DFT results

| Crystal | System | Functional | Remark | Result |
|---|---|---|---|---|
| CH₃C(C)CHC(CH₂)CH₂(ads) on Ru(10-15) | - | optB88-vdW//rev-vdW-DF2 | the same calculation in rev-vdW-DF2 missed its lab check | formation energy (against CH4(g) and H2(g)) 4.65 eV |
| CH₃C(CH₂)(CH₃)N(ads) on Mo(110) | - | rev-vdW-DF2 | this method missed its lab check | formation energy (against CH4(g), NH3(g) and H2(g)) 1.12 eV |
| B(ads) as an atomic adsorbate on Si-terminated CoSi₂(111) | - | rev-vdW-DF2 | this method missed its lab check | formation energy (against BH3(g) and H2(g)) -0.17 eV |
| CH₃CH on Si-terminated tetragonal WSi₂(112) | - | r2SCAN+rVV10//rev-vdW-DF2 | the same calculation in rev-vdW-DF2 missed its lab check; the surface itself rearranges | formation energy (against CH4(g) and H2(g)) 1.19 eV |
| CH2C(CH2)NC adsorbed on Ni-terminated δ-Ni2Si(100) (axes b < a < c) | - | r2SCAN+rVV10//rev-vdW-DF2 | the same calculation in rev-vdW-DF2 missed its lab check | formation energy (against CH4(g), NH3(g) and H2(g)) 5.37 eV |
| CH₂CCCHCHCH(ads) on Rh(211) | - | optB88-vdW//rev-vdW-DF2 | the same calculation in rev-vdW-DF2 missed its lab check | formation energy (against CH4(g) and H2(g)) 5.32 eV |
| Si atom adsorbed on the Ir(211) surface | - | r2SCAN+rVV10//rev-vdW-DF2 | the same calculation in rev-vdW-DF2 missed its lab check | formation energy (against SiH4(g) and H2(g)) -2.67 eV |
| CHCHCHCHC adsorbed on Si-terminated hexagonal MoSi2(10-11) | - | r2SCAN+rVV10//rev-vdW-DF2 | the same calculation in rev-vdW-DF2 missed its lab check | formation energy (against CH4(g) and H2(g)) 5.59 eV |
| CH₃CH₂CO(ads) on Co(0001) | - | r2SCAN+rVV10//rev-vdW-DF2 | the same calculation in rev-vdW-DF2 missed its lab check | formation energy (against CH4(g), H2O(g) and H2(g)) 2.62 eV |
| CH3NC(CH3)N adsorbed on Cu(111) | - | rev-vdW-DF2 | this method missed its lab check | formation energy (against CH4(g), NH3(g) and H2(g)) 3.57 eV |
| N on O's site in amorphous InGaZnO4 | at an O site originally bonded to Ga at 1.83 Å, Zn at 1.93 Å, Zn at 1.96 Å, Fermi level at the conduction band minimum, against ½N2 and ½O2 | DFT-r2SCAN | a learned potential made the glass; not checked against measurements, and a related check on crystals missed; one site in one model; includes a lasting rearrangement of the glass | formation energy (charge +1) 5.52 eV |
| interstitial O near the interface of amorphous HfO2 on amorphous InGaZnO4 | 0.5 Å into the amorphous HfO2 from interface 1, bonded to 1 Hf + 1 O + 1 Zn at charge 0, bonded to 1 Hf + 1 In + 1 Zn at charge -2, Fermi level at the VBM of amorphous InGaZnO4, against O2 molecules | DFT-HSE06 | one site in one model; includes a wider rearrangement of the stack; not converged with the cell's size; its depth differs with its charge; not checked against measurements | formation energy (charge -2) 4.49 eV |
| interstitial O in amorphous In-Ga-Zn oxide (In:Ga:Zn = 1:3:2) | at a site where it rests at charge 0 as a peroxide ion, with O bonded to Ga at 1.88 Å, Zn at 2.08 Å, and O bonded to Ga at 1.84 Å, Fermi level at the conduction band minimum, against ½O2 | DFT-r2SCAN | a learned potential made the glass; not checked against measurements, and a related check on crystals missed; a single hole may be bound too weakly; one site in one model | formation energy (charge -1) 0.00 eV |
| Ta(CH₃)₄Cl/Al₃Ta(110) (Al-terminated) | - | RPBE//rev-vdW-DF2 | the same calculation in rev-vdW-DF2 missed its lab check | formation energy (against Ta(s), CH4(g), HCl(g) and H2(g)) 3.29 eV |
| interstitial oxygen near the interface between amorphous Al₂O₃ and the underlying amorphous InGa₃Zn₂O₈ | 0.9 Å into the amorphous InGa3Zn2O8 from interface 2, bonded to 1 Al + 1 Ga + 1 O at charge +2, bonded to 1 Ga + 1 In + 1 Zn at charge -2, Fermi level at the VBM of amorphous InGa3Zn2O8, against O2 molecules | DFT-HSE06 | one site in one model; not checked against measurements | formation energy (charge +2) -0.53 eV; formation energy (charge +1) 0.42 eV; formation energy (charge 0) 1.08 eV |
| atomic C adsorbed on Al/Ni-terminated NiAl(110) precovered with 8.5 CO per nm² | 0.94 nm² surface supercell | optB88-vdW//rev-vdW-DF2 | the same calculation in rev-vdW-DF2 missed its lab check on clean surfaces; the surface itself rearranges | formation energy (against CH4(g) and H2(g)) 3.12 eV; change in adsorption energy from the clean surface (positive if weaker) 1.12 eV |
| chlorine incorporated in place of oxygen in an amorphous oxide of In, Ga and Zn in the atomic ratio 2:1:2 | on O site, pre-defect bond distances 1.82 Å to Ga and 2.17/2.27/2.31 Å to In, EC − EF = 0, w.r.t. ½Cl₂ and ½O₂ | DFT-HSE06 | a learned potential made the glass; not checked against measurements; one site in one model | formation energy (charge +1) 2.45 eV; formation energy (charge -1) 4.55 eV |
| SiHI2 adsorbed on Si-terminated TaSi2(10-12) | - | RPBE//rev-vdW-DF2 | the same calculation in rev-vdW-DF2 missed its lab check; some starts fell apart, so it may be short-lived | formation energy (against HI(g), SiH4(g) and H2(g)) -1.48 eV |
| cyclo[CCCHCHCH]* on Ru/Si-terminated CsCl-type RuSi(110) | - | rev-vdW-DF2 | this method missed its lab check | formation energy (against CH4(g) and H2(g)) 6.57 eV |
| N₂ as a molecular interstitial in an amorphous oxide with cation composition In:Ga = 3:1 | cavity-adjacent position occupied in the 0 charge state by molecular N₂, with a 2.40 Å In–N bond and the second N uncoordinated by metal, εF at the CBM, chemical potential taken from N₂ gas | HISS | a learned potential made the glass; not checked against measurements; without dispersion; one site in one model; includes a lasting rearrangement of the glass | formation energy (charge 0) 1.80 eV |
| Si vacancy near the interface of pseudomorphic Si₀.₇₅Ge₀.₂₅ on Si(001) | 4.8 Å into the Si0.75Ge0.25 from interface 1, at a site bonded to 4 Si, Fermi level at the VBM of Si0.75Ge0.25, against Si | DFT-r2SCAN | one site in one model; the defect moves or rebonds away from this site; not checked against measurements | formation energy (charge +2) 4.03 eV; formation energy (charge +1) 3.78 eV |
| SiCl₂CH₂CHCH₂ on the Si-terminated PtSi(011) surface (axes b < a < c) | - | optB88-vdW//rev-vdW-DF2 | the same calculation in rev-vdW-DF2 missed its lab check | formation energy (against CH4(g), SiH4(g), HCl(g) and H2(g)) -0.88 eV |
| AlH(CH2CHCH2) adsorbed on Al/Co-terminated CoAl(110) | - | r2SCAN+rVV10//rev-vdW-DF2 | the same calculation in rev-vdW-DF2 missed its lab check; the slab's lower magnetic state isn't used | formation energy (against Al(s), CH4(g) and H2(g)) 0.96 eV |
| two H trapped at one O vacancy in amorphous Ga–Zn–O with an Ga:Zn cation ratio of 1:5 | mean over sites, Fermi level at the conduction band minimum, against ½O₂ and ½H₂ | DFT-HSE06 | a learned potential made the glass; not checked against measurements | formation energy (charge +2) 3.28 eV; formation energy (charge 0) 3.34 eV |
| SiC/RuAl(100) (Al-terminated) | - | optB88-vdW//rev-vdW-DF2 | the same calculation in rev-vdW-DF2 missed its lab check | formation energy (against CH4(g), SiH4(g) and H2(g)) 2.32 eV |
| interstitial O in amorphous In-Ga-Zn oxide (In:Ga:Zn = 3:1:2) | at a site where it rests at charge 0 as a peroxide ion, with O bonded to Ga at 1.86 Å, In at 2.27 Å, and O bonded to Zn at 2.02 Å, In at 2.32 Å, Fermi level at the conduction band minimum, against ½O2 | DD-PBE0 | a learned potential made the glass; not checked against measurements, and a related check on crystals missed; a single hole may be bound too weakly; one site in one model | formation energy (charge -1) 0.35 eV |
| interstitial hydrogen near the interface between amorphous Al₂O₃ and the underlying amorphous InGaZn₄O₇ | d = 1.7 Å from interface 2 into a-InGaZn₄O₇, bonding: 1 O (q = +1), 2 Zn (q = -1), EF = VBM of a-InGaZn₄O₇, reference: molecular H₂ | DFT-r2SCAN | one site in one model; its depth differs with its charge; not checked against measurements | formation energy (charge +1) -1.94 eV |
| Mo(NH₂)I₄ bound to the (001) face of β-Mo₂N terminated by both molybdenum and nitrogen | - | RPBE//rev-vdW-DF2 | the same calculation in rev-vdW-DF2 missed its lab check; some starts fell apart, so it may be short-lived | formation energy (against Mo(s), HI(g), NH3(g) and H2(g)) -5.18 eV |
| F-doped amorphous In-Ga-O (one F_O, In:Ga = 1:1) | on O site, pre-defect bond distances 2.02 Å to Ga and 2.09/2.17/2.33 Å to In, EC − EF = 0, w.r.t. ½F₂ and ½O₂ | DD-PBE0 | a learned potential made the glass; not checked against measurements; one site in one model | formation energy (charge +1) 0.01 eV |
| fluorine incorporated in place of oxygen in an amorphous oxide of In, Ga and Zn in the atomic ratio 2:1:1 | O site originally coordinated by three In at 2.02, 2.06 and 2.12 Å, Fermi level at the CBM, relative to ½F₂ and ½O₂ | DD-PBE0 | a learned potential made the glass; not checked against measurements; one site in one model; the ion has left its site, so it's more like an interstitial near a neutral vacancy | formation energy (charge -1) -0.52 eV |
| an O vacancy near the interface of Al2O3 on As-terminated In0.5Ga0.5As(001) | 4.1 Å into the amorphous Al2O3 from interface 1, the upper As-terminated (001) face of In0.5Ga0.5As against Al2O3, at a site bonded to 3 Al, Fermi level at the VBM of In0.5Ga0.5As, against O2 molecules | DFT-r2SCAN | one site in one model; not converged with the cell's size; not checked against measurements | formation energy (charge 0) 6.51 eV |
| CCCHCHCH ring adsorbed on Al/Sc-terminated Al₃Sc(111) | - | optB88-vdW//rev-vdW-DF2 | the same calculation in rev-vdW-DF2 missed its lab check | formation energy (against CH4(g) and H2(g)) 5.13 eV |